DFT results

- HfRb₂F₆ (space group P3̄m1, #164): N12-SX calculated energy band gap 9.76 eV
- SnAu₉(010) surface (space group C2/m, #12), d_slab = 8.3 Å: DFT-HSE06 calculated energy band gap 0.00 eV
- VSn2 (space group P6422), (0001) surface, 9.7 Å film: HSEsol calculated energy band gap 0.00 eV
- YLaO₃ (space group P6̄m2, #187): PBE0 calculated energy band gap 3.90 eV